Simulation summary

Crystal & System & Functional & Remark & Result \\
\hline
gaseous RuClBr & name: bromochlororuthenium & G0W0@ωB97X-D3(BJ)//ωB97X-D3(BJ) & not checked against measurements & negative of the energy of occupied level 7 relative to vacuum, counted from the highest, degenerate levels grouped 12.0 eV; negative of the energy of occupied level 8 relative to vacuum, counted from the highest, degenerate levels grouped 12.0 eV; negative of the energy of occupied level 9 relative to vacuum, counted from the highest, degenerate levels grouped 12.8 eV; negative of the energy of occupied level 10 relative to vacuum, counted from the highest, degenerate levels grouped 13.5 eV; negative of the energy of occupied level 11 relative to vacuum, counted from the highest, degenerate levels grouped 13.8 eV; negative of the energy of occupied level 12 relative to vacuum, counted from the highest, degenerate levels grouped 14.8 eV \\
gaseous GaS & name: gallium monosulfide & G0W0@ωB97X-D3(BJ)//ωB97X-D3(BJ) & not checked against measurements & negative of the energy of occupied level 7 relative to vacuum, counted from the highest, degenerate levels grouped 20.8 eV; negative of the energy of occupied level 8 relative to vacuum, counted from the highest, degenerate levels grouped 27.4 eV \\